Simulation summary

substitutional Sb at a top-layer Si site of the Si-terminated C54-TiSi2(111) surface, lattice parameters a < b < c by BEEF-vdW on rescaled rev-vdW-DF2 geometries (remark: the same calculation in rev-vdW-DF2 missed its lab check on pure metals; the clean surface is partly reconstructed) => substitution energy of Sb for Si (Sb referenced to gas-phase SbH3 minus 3/2 H2, Si to solid Si) -1.86 eV, energy of the impurity at this site relative to the same kind of site 4.4 Å deep (negative means more stable here) -1.85 eV